DFT results

gas-phase formation of VCl₃I and AlClI₂ from VCl₄ and AlI₃ via ligand exchange by ωB97X-D3(BJ) -> d(V–I) of the new bond in the first product 2.46 Å, Mayer bond order (MBO) of the newly formed V–I bond in the first product 1.32, charge on V in the first product from Hirshfeld population analysis 0.28 e